Task: estimate the RPBE//rev-vdW-DF2 result for the reaction Ru(EtCp)2* → Ru(cyclo[C(CHCH3)CHCHCHCH])(EtCp)* + H* on Ru(0001) precovered with 5.0 O per nm² (surface cell area 1.59 nm²) (remark: the barrier may be too high, as the path starts above the reactants' lowest state; the reactant is unbound in this method, so this means little).
Answer: activation barrier from the adsorbed reactant 0.89 eV

Task: estimate the PBEsol + defect scattering theory result for Ni on W's site in W (space group Im-3m).
Answer: residual resistivity in the dilute limit 7.74 μΩ cm per at.%

Q: What does transition-state theory on ωB97M-V//r2SCAN+rVV10 give for the etch step (*Si)2(*SiH)SiF + HF(g) → (*Si)2SiF2 + *SiH2 (HF breaking the Si-Si dimer bond; biaxially strained by -2%) on Si(100)-(2×1), with one H on each dimer atom (1.14 nm² cell) (remark: r2SCAN+rVV10 missed its lab check on barriers)?
A: The log10 of the rate of crossing the barrier in s⁻¹ (from the gas at 1 Torr, per free site, 25 °C) is -17.3, the log10 of the rate of crossing the barrier in s⁻¹ (from the gas at 1 Torr, per free site, 250 °C) is -8.5, the log10 of the rate of crossing the barrier in s⁻¹ (from the gas at 1 Torr, per free site, 600 °C) is -3.7, the log10 of the rate constant of crossing the barrier in s⁻¹ (from the adsorbed state, 25 °C) is -13.2, the log10 of the rate constant of crossing the barrier in s⁻¹ (from the adsorbed state, 250 °C) is -2.2 and the log10 of the rate constant of crossing the barrier in s⁻¹ (from the adsorbed state, 600 °C) is 3.7.

Q: What does HSE06 give for a vanadium substitutional on Hf in monoclinic hafnia (global-minimum configuration found for each charge state) (remark: not checked against measurements)?
A: The relaxation volume (charge 0) is -5.7 Å³.

Task: estimate the rev-vdW-DF2 result for CH3F adsorbed on Si-terminated MnP-type RhSi(011) (axes b < a < c) (remark: this method missed its lab check).
Answer: adsorption energy (negative if bound) -0.30 eV and formation energy (against CH4(g), HF(g) and H2(g)) 0.81 eV

Task: estimate the a collision-limit estimate on CCSD(T)//PBE0-D3(BJ) with Lindemann falloff result for the gas-phase reaction Al(CH3CH(CH2)CH3)F2 → Al(CH3CHCH2)F2 + CH3 (remark: not checked against measurements).
Answer: log10 of an upper bound on the rate constant in s⁻¹ (300 °C, in 100 Pa of N2) -11.5

Q: What does PBEsol ΔSCF on r2SCAN+rVV10 geometries give for an Al atom (bonded to 3 C, and to 3 Rh of the surface) of intact adsorbed AlMe3 on clean Rh(111) (adsorbed at a surface density of 1.01 × 10¹⁴ per cm²) (remark: not checked against measurements)?
A: The core-level Al 2p3/2 binding-energy shift (relative to Al bonded to 3 C in gaseous AlMe3, after adding the adsorbate-free surface's work function) is -1.35 eV.

Task: estimate the PBE0-D3(BJ) result for the gas-phase reaction Ti(NHtBu)(OMe)3 → Ti(OMe)3 + NHtBu (remark: not checked against measurements).
Answer: bond dissociation enthalpy at 298 K 309.2 kJ/mol and reaction entropy at 298 K and 1 bar 225 J/(mol K)

Task: estimate the PBEsol (partly with r2SCAN force constants) + T-matrix and Boltzmann transport result for a Na substitutional on Ga in β-gallium(III) oxide (octahedral Ga site, -2 charge state, phonon-carrier scattering neglected, defect concentration 1×10²⁰ cm⁻³, 300 K, RTA) (remark: the same calculation in r2SCAN missed its lab check on dopants that give free carriers; the defect's scattering is probably a little low).
Answer: phonon frequency (below which 50% of the heat is carried) 2.1 THz and phonon mean free path (below which 50% of the heat is carried) 76 nm

Q: What does optB88-vdW//rev-vdW-DF2 give for atomic C adsorbed on Al/Sc-terminated Al3Sc(111) precovered with 13.8 Al per nm² (surface cell area 1.16 nm²) (remark: the same calculation in rev-vdW-DF2 missed its lab check on clean surfaces)?
A: The formation energy (against CH4(g) and H2(g)) is 1.18 eV.

Q: What does HSE06 give for tetragonal dichromium boride (r2SCAN-relaxed structure) (remark: the lattice has imaginary phonons at 295 K in one or more functionals)?
A: The mean Fermi velocity is 4.64 ×10⁵ m/s.

Q: What does r2SCAN+rVV10 give for the reaction [C6H5N]H* + Ru(EtCp)2 → [C6H5N]Ru(EtCp)* + EtCpH (Ru(EtCp)2 = bis(ethylcyclopentadienyl)ruthenium) at a full inhibitor layer of aniline (bound by aniline + OH* → C6H6N* + H2O; 3.6 per nm²) on wurtzite-type CoO(0001) surface with a bridging OH coverage of 5.7 nm⁻² (model of the native oxide of Co) (1.40 nm² supercell) (remark: not checked against measurements; from a constrained structure, not a true saddle)?
A: The transition-state energy (relative to the separated reactants) is 4.86 eV and the activation barrier (from the adsorbed state) is 5.61 eV.

Q: What does r2SCAN ΔSCF on r2SCAN+rVV10 geometries give for a surface F atom (bonded to 3 Al; 1.5 Å below the surface's top heavy atom; one of 10 alike) of fluorinated α-Al2O3(1-102), with 8.2 terminal F and 8.2 bridging F per nm² (remark: its lab check passed, but had no case like this; the surface is metastable, as it has a lower form)?
A: The core-level F 1s binding energy (from the vacuum level, calibrated to one measured line) is 696.48 eV.

Q: What does PBEsol give for H at an interstitial site in cubic diamond (carbon) (in the q = -1 charge state) (remark: from a small supercell, whose images affect the defect strongly)?
A: The on-site force constant of H (softest direction) is 6.5 eV/Å², the on-site force constant of H (intermediate direction) is 6.5 eV/Å² and the on-site force constant of H (stiffest direction) is 22.2 eV/Å².

Q: What does detailed balance with unit sticking on optB88-vdW//rev-vdW-DF2 give for AlI on Al/Co-terminated CoAl(110) (remark: the same calculation in rev-vdW-DF2 missed its lab check on binding energies)?
A: The log10 of the desorption rate constant in s⁻¹ (200 °C) is -14.9, the log10 of the desorption rate constant in s⁻¹ (300 °C) is -9.5 and the log10 of the desorption rate constant in s⁻¹ (400 °C) is -5.7.

Task: estimate the RPBE-D3//r2SCAN+rVV10 result for MoO2Cl2 adsorbate on a clean wurtzite ZnO(10-10) slab (associative (non-dissociative) adsorption at 0.75 nm⁻²) (remark: not checked against measurements; partly dissociated, with a bond stretched by over 18%; at best metastable, as a reacted form is lower in r2SCAN+rVV10).
Answer: adsorption energy (negative if bound) -2.76 eV